DFT results

We ran r2SCAN meta-GGA on ZrMo2O8 [Pmn21] (+0.8% biaxial strain in the (001) plane) and found that its E_strained − E_unstrained is 0.786 meV atom⁻¹ and its half-trace of the in-plane stress tensor (compression negative) is 0.849 GPa.

We ran PET-MAD-S 1.6 (machine-learned potential) on C11b molybdenum digermanide (uniaxial [100] strain of -1.2%) and found that its E_strained − E_unstrained is 1.755 meV atom⁻¹ and its σ_uniaxial (tensile > 0) is -3.239 GPa.

When rhombohedral K2 O8 Pb1 Se2 [R-3m, No. 166] (-0.8% (11-20) biaxial strain) is calculated with DFT (PBEsol), the E_strained − E_unstrained is 0.449 meV atom⁻¹ and the half-trace of the in-plane stress tensor (compression negative) is -0.600 GPa.

When orthorhombic Cd1 Pb1 Se4 Sn2 [Pmmm, No. 47] (shear strain of +2.25% between the [100] and [010] directions) is calculated with sX-LDA, the E_strained − E_unstrained is 0.696 meV atom⁻¹ and the σ_shear is 0.411 GPa.

When Bi2Ti4O11 [C2/m] (+2% biaxial strain in the (001) plane, other dimensions held) is calculated with r2SCAN meta-GGA, the E_strained − E_unstrained is 10.95 meV atom⁻¹ and the half-trace of the in-plane stress tensor (compression negative) is 6.826 GPa.

We ran DFT-LDA on monoclinic palladium diselenide [P2_1/c, No. 14] ((001) biaxial strain, ε_∥ = +2%, ε_⊥ = 0) and found that its E_strained − E_unstrained is 15.39 meV atom⁻¹ and its half-trace of the in-plane stress tensor (compression negative) is 2.611 GPa.

We ran DFT (PBEsol) on orthorhombic Br1 H2 I3 Tl2 [Fmm2, No. 42] (-1% (001) biaxial strain) and found that its E_strained − E_unstrained is 0.592 meV atom⁻¹ and its half-trace of the in-plane stress tensor (compression negative) is -0.316 GPa.

When Cd4Hg2STe5 [P3m1] (-1% biaxial strain in the (0001) plane) is calculated with DFT (PBEsol), the E_strained − E_unstrained is 1.527 meV atom⁻¹ and the half-trace of the in-plane stress tensor (compression negative) is -0.755 GPa.